Computed values

Hf8AgZn3 (space group P4/mmm) | r2SCAN | real part of the dielectric function at 633 nm 6.7 | dielectric loss factor ε″ at 633 nm wavelength 20
lithium palladium hafnium oxide (Li4PdHfO6) (space group C2) | r2SCAN | density-of-states mass of conduction electrons 5.0 m0 | N_c at room temperature 2.8e+20 per cm³ | E_CB2 − E_CB1 0.16 eV | effective hole mass 3.7 m0 | density of states effective mass of holes 7.0 m0 | valence band effective density of states N_v at room temperature 4.7e+20 per cm³
CaZrO3 (space group R-3c) | HSE06 | computed smallest direct gap 5.51 eV | bandgap calculated with spin–orbit coupling (SOC) 5.50 eV
strontium cobalt antimonide (SrCoSb2) (space group P21/m) | r2SCAN+rVV10 | Bader volume averaged over Sr sites 19.4 Å³ | Bader volume averaged over Co sites 15.5 Å³ | Bader volume averaged over Sb sites 34.1 Å³
intermetallic FeCoPt2 (space group P4/mmm) | r2SCAN | real part of the dielectric function at 633 nm -1.3 | dielectric loss factor ε″ at 633 nm wavelength 32
intermetallic Y2Sc5Ir3 (space group Cmc21) | r2SCAN | plasma frequency 1.86 eV | root-mean-square Fermi velocity 1.64 ×10⁵ m/s | resistivity–mean free path product (ρλ) 24.9 ×10⁻¹⁶ Ω m² | minimum plasma energy ħω_p 1.05 eV | ħω_p (max) 2.63 eV | resistivity scaling figure of merit ρλ for the best axis 13.2 ×10⁻¹⁶ Ω m²
intermetallic Y6Ru2Ga (space group Immm) | r2SCAN | formation enthalpy -0.39 eV per atom
intermetallic TaFe5 (space group Cmmm) | r2SCAN | abs. cross section per particle volume (small sphere in water, 400–700 nm) 11 μm²/μm³ | abs. cross section per particle volume (small sphere in water, 700–1350 nm) 4.1 μm²/μm³